First-principles data

Q: What does SevenNet-l3i5 (machine-learned potential) give for ZnCuBa2 (space group R3m) (at 4.5 gigapascals) (remark: doubtful: it relaxed to a cell whose proportions differ from the given one's by over 8%)?
A: The lowest optical phonon frequency at Γ (imaginary shown as negative) is 62.48 cm⁻¹.

Q: What does PET-OMat-S (machine-learned potential) give for Ni3CoLa4Ca2 (space group Cm) (remark: without LO-TO splitting)?
A: The highest phonon wavenumber at q = 0 (without LO–TO splitting) is 161 cm⁻¹.

Task: estimate the TASK result for SnGeS4 (space group P-42c).
Answer: hole effective mass mh* harmonically averaged over directions 2.046 m_e

Task: estimate the DFT-PBEsol result for Hg4SeTe3 (space group P-4m2) (remark: without LO-TO splitting).
Answer: highest phonon wavenumber at q = 0 (without LO–TO splitting) 148 cm⁻¹

Q: What does DFT-r2SCAN give for LaSrBa10 (space group I4/mmm)?
A: The enthalpy of formation is 0.05 eV/atom.

Q: What does PET-OMAD-S (machine-learned potential) give for Al2In3As3P2 (space group Cm)?
A: The volume is 24.8 A^3/atom.

Q: What does r2SCAN+D3(BJ) give for CdPb2I6 (space group P-31m) (biaxially strained by -0.75% in the (0001) plane)?
A: The strain-induced change in total energy is 0.506 meV/atom and the average of the two in-plane principal stresses (tension taken as positive) is -0.265 GPa.

Q: What does GW (G₀W₀@HSE06) give for NiZnLa2O6 (space group R-3) (in the La2ZnPtO6 lattice)?
A: The calculated energy gap is 2.81 eV.